Simulation summary

rev-vdW-DF2 run on CH3C(CH2)CH3 on aluminum-terminated D0₂₃-structured ZrAl3(110) finished: ΔE_ZPE,ads = 0 eV, sum of net atomic Bader charges over the adsorbate = -1.35 e, work-function difference between the surface with and without the adsorbate, one adsorbate per 1.47 nm² = 0.18 eV, largest harmonic frequency of the adsorbed species = 2969 cm⁻¹